compound  symmetry  system  functional  remark  result
YInSe$_3$(100) surface  P2$_1$/m  13.9 Å film  HSE06  -  electron affinity 3.60 eV
LaNiCuSi$_2$(100) surface  I$\bar{4}$m2  4.1 Å film  PET-MAD-S 1.6 (machine-learned potential)  -  surface energy 1.47 J/m²
Zr$_2$In  P6$_3$/mmc  neutral V$_{In}$ center, 36-atom cell, Zr-rich  AM05  doubtful: it includes the strain energy of another functional's geometry  defect formation energy 2.19 eV
Ce2N2Se  P-3m1  (10-11) surface, 12.1 Å film  r2SCAN+D3(BJ)-ATM  doubtful: it includes the strain energy of another functional's geometry  surface energy 1.49 J/m²
V2Ir3Zn  P4/mmm  (101) surface, 10.7 Å film  HSEsol  -  work function 4.37 eV
In$_5$AlAs$_6$  P$\bar{1}$  neutral V$_{In}$ center (site 3 of 3), 36-atom cell, from the pure elements  PBEsol  -  defect formation energy 1.48 eV
GeSi$_5$  R32  -  TASK  -  calculated band gap 0.87 eV
AuCu$_3$Zn$_4$  P4/mmm  neutral V$_{Au}$ center, 32-atom cell  HSE06  -  density of states within about 0.4 eV of the Fermi level 0.210 states/eV per atom
MnNb$_5$Ge$_2$  P$\bar{4}$m2  -  r²SCAN  doubtful: a missing or small moment may come from starting with too little spin, or none  density of states within about 0.4 eV of the Fermi level 0.739 states/eV per atom; shear modulus (Hill average) 92.85 GPa; Young's modulus (Hill average) 239.8 GPa; highest zone-centre vibration of the computed cell 278.5 cm⁻¹; energy of mixing from Mn3Ge and Nb3Ge in the Pm-3n structure 44.28 meV/atom
CaPtAuAl$_2$  P4/nmm  -  HISS+SOC  -  density of states within about 0.2 eV of the Fermi level 0.405 states/eV per atom
MgCu2-type CeNi$_2$  -  Pt$_{Ni}$ center, 1 in 16  HSE12s  -  density of states within about 0.4 eV of the Fermi level 0.914 states/eV per atom
Sc$_2$Ni$_6$Si  -  (0001)-oriented film, about 11 Å thick (on the ordered crystal's own axes)  r²SCAN  -  density of states within about 0.2 eV of the Fermi level 0.427 states/eV per atom